When a Rh dopant on an Al site (Rh_{Al}) in sapphire (alumina) (charge +2, spin 1, about C1 symmetry, nucleus: O with 3 Al at 1.88 to 2.03 Å and 1 Rh at 1.94 Å, 1.94 Å from the atom with the most spin) is calculated with r2SCAN on HSE06 geometries (remark: the sign means little, as η is near 1), the ¹⁷O C_Q is -5.12 MHz.
When the etch step (*Si)GeI3 + H2O(g) → *SiH + GeI3(OH)(g) (H2O breaking the last Ge-Si back bond) on hydrogen-terminated silicon (111) with one Si-H bond per top-layer atom (1.15 nm² surface cell) is calculated with r2SCAN+rVV10 (remark: a structure isn't fully relaxed), the Ge-O distance at the transition state (a bond that the reaction forms) is 2.03 Å, the Si-H distance at the transition state (a bond that the reaction forms) is 2.11 Å, the oxygen–hydrogen separation in the transition state for the bond that breaks is 1.03 Å and the germanium–silicon separation in the transition state for the bond that breaks is 3.79 Å.
We ran DFT (r2SCAN) on a Ga atom (with a share of the trapped electrons; neighbours O at 1.90, 1.92 and 1.94 Å; nearest metal Zn at 2.35 Å; 1.39 Å from the defect) at an O vacancy with one H 4.1 Å away (charge -1; as H on metal; the missing O was bonded to 2 Ga and 1 Zn; the metals nearest to the vacant site are Zn at 1.3 Å, Ga at 1.4 Å, Ga at 2.5 Å, Ga at 3.3 Å and Ga at 3.7 Å) in a-Ga-Zn-O (cation ratio Ga:Zn = 2:1) (remark: not checked against measurements; a learned potential made the glass; metals trap two of the electrons; includes a lasting rearrangement of the glass; without the cell's charged background, about 0.2 eV higher per unit of positive charge; with the core hole its sign may differ) and found that its initial-state Ga 1s core-level shift (CLS) from the mean Ga binding energy in the defect-free film is -0.62 eV and its initial-state ΔBE(Ga 1s) vs. the same atom without the defect is -0.58 eV.
When a N dopant on an O site (N_{O}) in cubic scandium oxide (Ia-3, No. 206) (spin magnetic moments of 2 and 1 μB in charge states +3 and +2, respectively) is calculated with HISS (remark: one charge is never the lowest (negative U); such barriers missed their lab check, and real ones can be far lower), the height of the crossing point above the initial-state minimum in the configuration coordinate diagram, electron capture at q = +3 is 2.50 eV, the E_b (Marcus), electron capture, q = +3 is 2.08 eV, the classical hole capture barrier at charge +2 from the configuration coordinate diagram is 0.00 eV and the ΔE_b for h⁺ capture (Marcus), initial charge state +2 is 0.00 eV.
We ran PBE0-D3(BJ)//ωB97X-D3(BJ) on the gas-phase oxidative addition CuCp + SiH2Cl2 → CuH(SiHCl2)Cp (remark: the same calculation in ωB97M-V missed its lab check on transition metals' reaction enthalpies; a species has a lower, rearranged form; a species is a high-lying triplet, not what would really form) and found that its ΔH_r(T = 298 K) is 126.9 kJ mol⁻¹.
We ran harmonic transition-state theory on r2SCAN+rVV10//rev-vdW-DF2 on the reaction Si2H6* → SiH3SiH2* + H* on Si-terminated NiSi2(111) precovered with 5.2 CH2CHCH2 per nm² (surface cell area 1.15 nm²) (remark: the same calculation in rev-vdW-DF2 missed its lab check on clean surfaces' barriers; the surface itself rearranges; the layer rearranges into a lower form than its reference; the layer has a lower arrangement that the search missed; counts from the reactant's rearranged layer; the search may have missed a lower arrangement of the layer) and found that its 200 °C forward rate constant, log10(k/s⁻¹) is -2.9, its 300 °C forward rate constant, log10(k/s⁻¹) is -0.2 and its 400 °C forward rate constant, log10(k/s⁻¹) is 1.8.
We ran DFT (r2SCAN) on Ti at the Σ9 (221)[1-10] symmetric tilt grain boundary in fcc Ir (one solute atom per 0.89 nm²) (remark: only its sign was checked against measurements) and found that its Rice-Wang strengthening energy per solute atom (positive = strengthening, negative = embrittling), solute in its most stable site on either fracture surface is -0.35 eV and its W_sep(segregated) − W_sep(clean), solute at the lowest-energy site on either fracture surface is -0.06 J/m².
We ran r2SCAN+rVV10 on the ligand transfer F* + HCl → Cl* + HF, which hands Cl to the added Ga atom (originally bonded to 6 F) on GaF3(01-12) surface with one added formula unit of GaF3 (2.01 nm² surface cell) (remark: this method missed its lab check on barriers; a barrierless path may exist; a surface atom is also pulled from its site; the saddle may be that of another motion) and found that its activation energy E_a, referenced to the adsorbed state is 0.35 eV, its energy of the transition state relative to the isolated reactants is 0.06 eV and its reverse activation barrier relative to the adsorbed products is 1.39 eV.